When Co diffusion along the Σ9 (221)[1-10] symmetric tilt grain boundary in fcc Cu is calculated with r2SCAN (remark: this method missed its lab check), the Em of the substitutional Co–Cu vacancy pair along [1-10] is 0.39 eV, the Em of the substitutional Co–Cu vacancy pair along [11-4] is 0.39 eV, the Co interstitial(cy) migration barrier along [1-10] is 0.51 eV and the Co interstitial(cy) migration barrier along [11-4] is 0.59 eV.